crystal, symmetry, system, method, energy relative to the Pm-3m structure [meV/atom]
cubic PbHfO3, "Pm-3m, cubic", Pmmm initial structure, PBE+rVV10L, 0.00